We ran PET-OMat-S (machine-learned potential) on Y2CoTiO6 (space group No. 148) and found that its incompressibility is 118 GPa.
When YSO (space group Cm) is calculated with DFT (PBEsol), the incompressibility is 87 GPa.
When CoPt3 (space group No. 65) is calculated with DFT (r2SCAN), the incompressibility is 244 GPa.
When MgO (space group No. 221) (12 GPa) is calculated with AFQMC, the incompressibility is 205 GPa. As measured, MgO (Fm-3m) at ambient pressure has a bulk modulus of 160.3 GPa (isothermal).
We ran DFT (PBEsol) on ordered In0.25Ga0.5Al0.25P (space group No. 82) and found that its incompressibility is 80 GPa.
When ordered Mg0.5Zn0.5LaIn (space group No. 63) is calculated with DFT (PBEsol) (remark: doubtful: it relaxed to a cell whose proportions differ from the given one's by over 8%), the incompressibility is 50 GPa.
We ran PET-OMat-S (machine-learned potential) on SrZnBiSb (space group No. 139) and found that its incompressibility is 38 GPa.
When MnCo2Mg3 (space group No. 123) (keeping the MnCo2Tl3 lattice) is calculated with SevenNet-0 (machine-learned potential), the incompressibility is 21 GPa.